formula & symmetry & method & result \\
\hline
Hf2ZrNiPd3As4 & Pm & DFT-r2SCAN & g(EF) 0.12 per eV per atom \\
orthorhombic Ce1 Si1 & Pnma & DFT-r2SCAN & L* value 73; a* value 1; color parameter b* -1; C* (CIELAB color) 2 \\
monoclinic O12 P4 V1 & P2₁ & r²SCAN+U & magnetization 0.047 T \\
rhombohedral Bi1 F6 Ga1 & R3̄ & DFT-r2SCAN & r²SCAN energy gap without spin-orbit interaction 5.48 eV \\
triclinic C₉H₁₁ClN₂O & P1̄ & r²SCAN+rVV10 & shortest H–O distance 0.98 Å; shortest H–N distance 1.03 Å; shortest C–H distance 1.08 Å; shortest C–N distance 1.34 Å; nearest-neighbour C–C distance 1.36 Å; shortest H–Cl distance 2.13 Å \\
monoclinic Li2 Se4 Sr1 Th1 & P2/m & r²SCAN+rVV10 & mean Bader basin volume V_Bader of Li 4.3 Å3; mean Bader basin volume V_Bader of Sr 18.5 Å3; mean Bader basin volume V_Bader of Th 21.9 Å3; mean Bader basin volume V_Bader of Se 38.5 Å3 \\
orthorhombic Mg2 Rh3 Y3 Zn1 & Amm2 & DFT-r2SCAN & shortest Rh–Zn distance 2.60 Å; shortest Mg–Rh distance 2.67 Å; shortest Y–Rh distance 2.88 Å \\
monoclinic Co1 O8 S2 Tl1 & C2/m & r²SCAN+U & Weiss temperature -77 K \\
orthorhombic Ge8 Ir1 Sc4 & Pmm2 & DFT-r2SCAN & volume-specific absorption cross-section σ_abs/V of a small sphere in H₂O (400–700 nm) 13 μm²/μm³; volume-specific absorption cross-section σ_abs/V of a small sphere in H₂O (700–1350 nm) 5.4 μm²/μm³ \\
SmIrSi3 & I4mm & DFT-r2SCAN & mean Bader basin volume V_Bader of Sm 17.6 Å3; mean Bader basin volume V_Bader of Ir 25.7 Å3; mean Bader basin volume V_Bader of Si 14.6 Å3 \\
monoclinic Ag5 Al1 & C2/m & DFT-r2SCAN & bulk elastic modulus 108 GPa \\
MgSc2HfN4 & P2/m & DFT-HSE06 & calculated electronic band gap 0.74 eV \\
tetragonal Au1 Rh2 Ti2 & P4/mbm & DFT-r2SCAN & average partial charge on titanium by Bader partitioning 1.50 e; average partial charge on rhodium by Bader partitioning -1.17 e; average partial charge on gold by Bader partitioning -0.67 e \\
Ba3SiBr2 & Immm & r²SCAN+rVV10 & shortest Ba–Si distance 3.24 Å; shortest Ba–Br distance 3.34 Å \\
lindgrenite (Cu₃Mo₂O₈(OH)₂) & - & DFT-r2SCAN & average electron effective mass 6.40 m₀ \\
tetragonal Ba7 Bi1 O2 Sb2 & I4/mmm & r²SCAN+rVV10 & L* value 63; a* value -5; color parameter b* -2; C* (CIELAB color) 5 \\
monoclinic Bi5 Ir2 O12 & C2/m & DFT-HSE06 & average electron effective mass 1.10 m₀ \\
triclinic C₁₃H₁₄FNO₆ & P1̄ & r²SCAN+rVV10 & N 2p PDOS per atom integrated over occupied states 2.0; centroid of the occupied N 2p PDOS (E_VBM = 0) -7.62 eV; F 2p PDOS per atom integrated over occupied states 5.3; centroid of the occupied F 2p PDOS (E_VBM = 0) -4.73 eV \\
rhombohedral As2 Pa1 Rb1 & R3̄m & r²SCAN+rVV10 & E above hull 0.0 meV atom⁻¹; cohesive energy per atom 4.43 eV per atom; mass density 6.24 g/cc; formation energy E_f calculated with spin–orbit coupling (SOC) -1.000 eV per atom \\
orthorhombic Ag1 La1 Pt1 & Cmcm & DFT-r2SCAN & L* value 74; a* value -2; color parameter b* 4; C* (CIELAB color) 5 \\
monoclinic Ni1 Pd1 Se3 & P2₁/m & DFT-r2SCAN & mean atomic volume 20.6 A^3/atom \\
cristobalite-like BPO₄ & - & DFT-r2SCAN & average partial charge on boron by Bader partitioning 2.47 e; average partial charge on phosphorus by Bader partitioning 3.93 e; average partial charge on oxygen by Bader partitioning -1.60 e \\
Mg3Rh2Cu3 & Pmmm & DFT-r2SCAN & ε2 at 3 eV excluding the intraband (Drude) term 11; ε2 at 5 eV excluding the intraband (Drude) term 5.5 \\
trigonal Ce1 Hg1 I6 & P3̄1m & r²SCAN+rVV10 & average partial charge on cerium by Bader partitioning 1.84 e; average partial charge on mercury by Bader partitioning 0.46 e; average partial charge on iodine by Bader partitioning -0.38 e \\
La2Pd3SnGe4 & P-4m2 & DFT-r2SCAN & La 5d PDOS per atom integrated over occupied states 2.1; centre of gravity of the occupied La 5d states with respect to the Fermi energy -2.70 eV; La 4f PDOS per atom integrated over occupied states 0.2; centre of gravity of the occupied La 4f states with respect to the Fermi energy -1.84 eV; Pd 4d PDOS per atom integrated over occupied states 9.2; centre of gravity of the occupied Pd 4d states with respect to the Fermi energy -3.69 eV \\
tetragonal Ca2 Mg5 Y1 & I4/mmm & DFT-r2SCAN & E_f -0.06 eV per atom \\
monoclinic Ba2 Ga3 Ni2 & C2/m & DFT-r2SCAN & free-carrier plasma frequency 3.24 eV; square root of the mean-square Fermi velocity 3.86 ×10⁵ m/s; ρ0 × λ 20.0 ×10⁻¹⁶ Ω m²; min. plasma freq. 2.72 eV; ωp,max 3.97 eV; resistivity scaling figure of merit ρλ for the best axis 14.9 ×10⁻¹⁶ Ω m² \\
tetragonal Ca1 Ga4 Sc3 & P4/mmm & DFT-r2SCAN & abs(CQ) for Ga 1.74 MHz; highest ν_NQR(Ga) 0.893 MHz \\
Pd12GeBi3 & P4/mmm & DFT-r2SCAN & average partial charge on palladium by Bader partitioning -0.20 e; average partial charge on germanium by Bader partitioning 0.47 e; average partial charge on bismuth by Bader partitioning 0.65 e \\
monoclinic Ru2 Si4 Y3 & C2/m & DFT-r2SCAN & mean atomic volume 18.8 A^3/atom \\
PdCuZn4 & C2/m & DFT-r2SCAN & bulk elastic modulus 129 GPa \\
orthorhombic Ir1 K1 O6 Te1 & Imma & DFT-HSE06 & calculated electronic band gap 1.40 eV \\